When the neutral point defect Nᵢ in Cu₂AuMg (P4/mmm) (supercell size: 32 atoms) is calculated with HSE, the D(E) averaged from about 0.4 eV below to about 0.4 eV above EF is 0.253 states/eV per atom.